{"formula": "bare RuAl(110) surface", "case": "surface Ru atom (bonded to 6 Al and 4 Ru, and to Al of the adsorbate; level with the adsorbate-free surface's top heavy atom) beside intact adsorbed AlHMe2, coverage 1.00 per nm²", "xc": "RPBE ΔSCF on r²SCAN+rVV10 geometries", "remark": "its lab check passed, but had no case like this; partly dissociated, with a bond stretched by over 18%; its calibration, in a metal, may not carry over; at best metastable, as a reacted form is lower", "binding energy of the Ru 3d5/2 photoemission line (zero at the Fermi level, calibrated using one measured line) [eV]": 278.58}